| formula | system | functional | remark | result |
|---|---|---|---|---|
| t-phase Hf0.5Zr0.5O2 (P42/nmc) doped with 6.25% La (cation-site basis) and 3.12% Cl (anion-site basis) | unstressed, disorder represented by a single Hf15Zr15La2O62Cl2 quasirandom cell | DFT (LDA) | the same calculation in r2SCAN+rVV10 missed its lab check; the tetragonal cell is distorted, and is tetragonal only on average | εr^S (static, mean) 29.9; lowest eigenvalue of the clamped static dielectric tensor 23.0; intermediate principal low-frequency dielectric constant at constant strain, ionic plus electronic 27.8; highest principal static k value at fixed strain 39.0 |
| (Sc, P)-codoped t-Hf0.5Zr0.5O2 (P42/nmc) with dopants on 6.25% and 6.25% of cation sites, respectively | unstressed, disorder represented by a single Hf14Zr14Sc2P2O64 quasirandom cell | DFT-PBEsol | the same calculation in r2SCAN+rVV10 missed its lab check; the tetragonal cell is distorted, and is tetragonal only on average; the cell is held, and may deform if free; linear only in small fields | εr^S (static, mean) 32.3; lowest eigenvalue of the clamped static dielectric tensor 23.2; intermediate principal low-frequency dielectric constant at constant strain, ionic plus electronic 33.6; highest principal static k value at fixed strain 40.1 |
| (Y, V)-codoped t-HfO2 (P42/nmc) with dopants on 9.38% and 9.38% of cation sites, respectively | unstressed, disorder represented by a single Hf26Y3V3O64 quasirandom cell | DFT (LDA) | the same calculation in r2SCAN+rVV10 missed its lab check; the cell is held, and may deform if free | εr^S (static, mean) 36.1; lowest eigenvalue of the clamped static dielectric tensor 24.1; intermediate principal low-frequency dielectric constant at constant strain, ionic plus electronic 36.8; highest principal static k value at fixed strain 47.4 |
| rutile TiO2 supercell (16 formula units) with 1 La and 1 P substituting for Ti atoms | lowest-energy configuration found, relaxed to zero stress, space group P1, ideal rutile axes with a ≤ b, single domain at 0 K and constant strain | DFT-PBEsol | the same calculation in r2SCAN+rVV10 missed its lab check; the rutile cell is partly reconstructed; the rutile cell can't hold a distortion that may lower it; the cell is polar, so this may be a frozen ferroelectric's response; undoped rutile TiO2 comes out much too soft | average static dielectric constant 78.6; static εr (E ∥ a) 64.9; static κ along the b axis 71.9; static dielectric constant along c 99.0 |
| polar orthorhombic (Pca21) Hf0.5Zr0.5O2 with Ca on 6.25% of the cation sites and Ta on 12.5% of the cation sites | unstressed, disorder represented by a single Hf13Zr13Ta4Ca2O64 quasirandom cell | DFT-HSE06 | - | εr^S (static, mean) 24.6; static dielectric constant for E ∥ a (long axis), clamped cell 20.8; static dielectric constant along b at fixed strain 27.2; static dielectric constant parallel to the polarization axis c at constant strain 25.8 |
| t-phase HfO2 (P42/nmc) doped with 3.12% La (cation-site basis) and 1.56% H (anion-site basis) | unstressed, disorder represented by a single Hf31LaO63H quasirandom cell | DFT-PBEsol | the same calculation in r2SCAN+rVV10 missed its lab check; the tetragonal cell is distorted, and is tetragonal only on average; the cell is held, and may deform if free; linear only in small fields; functionals disagree widely | εr^S (static, mean) 80.1; lowest eigenvalue of the clamped static dielectric tensor 20.1; intermediate principal low-frequency dielectric constant at constant strain, ionic plus electronic 88.2; highest principal static k value at fixed strain 132.1 |
| P21/c monoclinic phase of ZrO2 with Ga dopants at 12.5% of cation sites and charge-neutralizing O vacancies at 3.12% of sites | epitaxially strained to the (111) plane of the polar phase at 0% biaxial strain, in its own lowest-energy orientation, single Zr28Ga4O62 SQS | r2SCAN+rVV10 | not checked against measurements; the monoclinic phase is strongly distorted | εr^S (static, mean) 25.0; low-frequency clamped dielectric constant normal to the film, long axis at about 55° and twofold axis at about 55° to the normal, normal within its acute angle 21.2; average high-frequency dielectric constant ε∞ 4.71; lowest eigenvalue of the clamped static dielectric tensor 17.1; intermediate principal low-frequency dielectric constant at constant strain, ionic plus electronic 22.8; highest principal static k value at fixed strain 35.1 |
| m-phase ZrO2 (P21/c) containing scandium at 12.5% and tungsten at 6.25% of all cations | unstressed, disorder represented by a single Zr26Sc4W2O64 quasirandom cell | r2SCAN+rVV10 | - | εr^S (static, mean) 20.7; lowest eigenvalue of the clamped static dielectric tensor 16.6; intermediate principal low-frequency dielectric constant at constant strain, ionic plus electronic 21.6; highest principal static k value at fixed strain 23.7 |